According to transition-state theory on HSE06-D3(BJ)//r2SCAN+rVV10, the reaction Si-H* + SiH3Me → Si-SiH2Me* + H2 (SiH3Me = methylsilane) on H-terminated Si(110) (one H per top-layer Si atom) (1.25 nm² surface unit cell, gas-phase pressure of 10 Pa) (remark: not checked against measurements) has a log10 of the rate constant of desorption of the gaseous product in s⁻¹ (250 °C) of 11.4.